- gas–solid reaction WCl6(g) + 3 H2O(g) → W(s) + 3/2 O2(g) + 6 HCl(g), written per WCl6 molecule: optB88-vdW//rev-vdW-DF2 (remark: this method missed its lab check, putting depositions too far uphill) ΔEel for the reaction 8.84 eV, ΔG at 200 °C with each gas at 1 bar 5.95 eV, ΔG at 300 °C with each gas at 1 bar 5.47 eV, ΔG at 400 °C with each gas at 1 bar 4.99 eV
- reaction Al(CH3CH(CH2)CH3)3(g) + 3 Cu(P(CH3)3)Cp(g) → Cu3Al(s) + 3 CpH(g) + 3 CH3C(CH2)CH3(g) + 3 P(CH3)3(g): rev-vdW-DF2 (remark: this method missed its lab check, putting depositions too far uphill) ΔEel for the reaction 0.25 eV, ΔG at 200 °C with each gas at 1 bar -3.53 eV, ΔG at 300 °C with each gas at 1 bar -4.24 eV, ΔG at 400 °C with each gas at 1 bar -4.93 eV